Crystal  Space group  Case  Method  Result  measured
Cs2ZrO3  Cmcm  -  DFT-r2SCAN  depth of the self-trapped hole's level 2.13 eV; hole self-trapping energy 0.74 eV; depth of the level of a hole self-trapped on O 2.13 eV  -
LiBS2  I-42d  -  r2SCAN+rVV10  formation energy -0.9 eV per atom  -
SnGe4O9  C2  -  DFT-HSE06  calculated least direct gap 4.79 eV  -
AlCo2Si2  P-3m1  -  DFT-r2SCAN  volume 12 Å³ per atom  -
ScS2  P21/c  nonmagnetic calculation  r2SCAN+rVV10  volume 17 Å³ per atom  -
Cs4Sc3GaP8S28  C2  -  HSEsol  magnetic moment 0.0 μB per atom  -
NiZrNa  Cmcm  neutral Ni vacancy defect, Ni-rich chemical potentials  DFT-r2SCAN  formation energy 1.6 eV  -
CaGa2Si2O8  C2/c  -  DFT-r2SCAN  density 3.45 g/cm³; energy above competing phases 26 meV/atom; cohesive energy 5.81 eV/atom  -
Zn5Se4S  I-4m2  -  DFT-r2SCAN  density 5.08 g/cm³; energy above competing phases 6 meV/atom; cohesive energy 2.91 eV/atom  -
Cr5Ge3C  P63/mcm  -  r2SCAN+rVV10  magnetic moment 1.0 μB per atom  -
La5AsS4  I4/mmm  -  r2SCAN+rVV10  magnetic moment 0.0 μB per atom  -
SiO  P4/nmm  -  r2SCAN+rVV10  formation energy -1.3 eV per atom  SiO (amorphous): formation enthalpy -445.6 kJ/mol (298 K)
Bi2GeSe4  R-3m  -  r2SCAN+D4  magnetic moment 0.0 μB per atom  -
CeCa2O4  Pbam  -  G0W0 with the Bethe-Salpeter equation (from r2SCAN)  energy of the lowest direct exciton by G0W0 and the Bethe-Salpeter equation 3.69 eV; calculated binding energy of the exciton that the optical gap counts 1.65 eV  -
Sc2Se3O9  P63/m  -  DFT-HSE06  calculated least direct gap 5.83 eV; calculated band gap with spin-orbit coupling 5.71 eV  -
CaO2  C2/c  -  r2SCAN0  magnetic moment 0.0 μB per atom  -